DFT results

| Compound | Space group | System | Theory | ¹³C isotropic hyperfine parameter a_iso [MHz] | ¹³C anisotropic hyperfine parameter b (A∥ = a + 2b) [MHz] | net spin within the atom's Voronoi cell [electrons] |
|---|---|---|---|---|---|---|
| 4H-SiC | P63mc | As on Si's site next to vanadium (V, which isn't a vacancy) on Si's site, 4H polytype, charge 0, spin 1, on the hexagonal site of Si and the quasi-cubic site of Si, about Cs symmetry, nucleus: C with 2 Si at 1.86 Å, 1 As at 1.89 Å and 1 V at 2.07 Å, 2.07 Å from the atom with the most spin | PBEsol on HSE06 geometries | -13.2 | 0.70 | 0.019 |
| C (carbon) | #227 | Zr at a substitutional site, charge -1, spin 1/2, about D2d symmetry, nucleus: C with 4 C at 1.51 to 1.54 Å, 5.07 Å from the atom with the most spin, mean of 8 alike | DD-PBE0 on HSE06 geometries | 3.96 | 0.04 | 0.001 |